CsAgSiF6 [P312] by DFT-r2SCAN -> energy separation between the two highest valence bands 0.00 eV
C24H24I2S2Si2 [#2] by r²SCAN+rVV10 -> energy separation between the two highest valence bands 0.88 eV
Ca6N3I2Cl [#164] by DFT-r2SCAN -> energy separation between the two highest valence bands 0.00 eV
MgP2 [#14] by DFT-r2SCAN -> energy separation between the two highest valence bands 0.00 eV
MgSb2Te4 [#166] by r²SCAN+rVV10 -> energy separation between the two highest valence bands 0.76 eV
AlGaCdTe4 [#82] by r²SCAN+rVV10 -> energy separation between the two highest valence bands 0.00 eV
C11H11F2NO3 [#4] by r²SCAN+rVV10 -> energy separation between the two highest valence bands 0.00 eV
ZnK2RbCl5 [#140] by r²SCAN+rVV10 -> energy separation between the two highest valence bands 0.03 eV